[PBEsol] (0001) surface of β-Si₃N₄ bearing 6.0 NH₂ and 6.0 NH per square nanometer, band of the bend of NH bonded to two Si (2 modes per cell) at the reacting site before the step N-H* + Si(nPr)Cl3 → N-Si(nPr)Cl2* + HCl, cell area 1.5 nm² (remark: not checked against measurements): IR intensity per cell with the field normal to the surface = 20 km/mol
[PBEsol] α-cristobalite SiO₂(101) with a single-silanol density of 4.9 nm⁻², band of the wag of CH2 bonded to C and N (the higher in wavenumber of 2 such; one mode per cell) at the reacting site after the step O-H* + SiMe3(NEt2) → O-SiMe2(NEt2)* + CH4, cell area 1.6 nm² (remark: not checked against measurements; the product may have lower forms): IR intensity per cell with the field normal to the surface = 0.1 km/mol
[PBEsol] clean Ru(0001), band of the symmetric N-C stretch of CH3 bonded to N (one mode per cell) at the reacting site before the step NMe2* + H* → HNMe2 (earlier: HNMe2 dissociates at a bond to H), cell area 1.0 nm² (remark: not checked against measurements): IR intensity per cell with the field normal to the surface = 3.8 km/mol
[r²SCAN+rVV10] bare monoclinic HfO2(-111), band of the antisymmetric Si-C stretch of CH3 bonded to Si (mixed with the rock of CH3 bonded to Si; 2 modes per cell) at the reacting site after the step SiMe3(NMe2) → SiMe3* + NMe2*, 1.3 nm² cell (remark: not checked against measurements; the product may have lower forms): IR intensity per cell with the field normal to the surface = 0.1 km/mol
[PBEsol] Si(001)-(2×1) slab with the remaining surface sites passivated by hydrogen, band of the umbrella of SiH3 bonded to Si (one mode per cell) at the reacting site after the step Si2H6(g) → SiH3* + SiH3* (at the two atoms of one dimer (bare Si and bare C)), cell area 2.4 nm² (remark: not checked against measurements; the product may have lower forms; rough, from few k-points): I_IR per cell (in-plane, x + y) = 75 km/mol
[r²SCAN+rVV10] bare Ir(111), band of the antisymmetric C-H stretch of CH2 bonded to C and Ir (one mode per cell) at the reacting site before the step ZnEt* → Zn* + Et* (earlier: ZnEt2 dissociates at its bond to Et), 1.0 nm² cell (remark: not checked against measurements; noisy force constants): IR intensity per cell with the field normal to the surface = 0.0 km/mol
[rev-vdW-DF2] pristine Ge(001)(2×1), band of the umbrella of GeH3 bonded to Ge (one mode per cell) at the reacting site after the step GeH4(g) → GeH3* + H* (at the two atoms of one dimer (bare Ge and bare Ge)), cell area 2.6 nm² (remark: not checked against measurements; the product may have lower forms): IR intensity per cell with the field normal to the surface = 110 km/mol
[rev-vdW-DF2] amorphous InGaZnO₄ slab bearing 6.9 OH per square nanometer of surface, band of the twist of SiH2 bonded to N and O (mixed with the C-C stretch of CH3 bonded to C; one mode per cell) at the reacting site before the step O-SiH2(NHtBu)* + H2O → O-SiH2(OH)* + tBuNH2 (earlier: SiH2(NHtBu)2 binds at O-H and loses NHtBu as tBuNH2), cell area 1.2 nm² (remark: not checked against measurements; one small patch, and a learned potential made the glass): IR intensity per cell with the field normal to the surface = 0.0 km/mol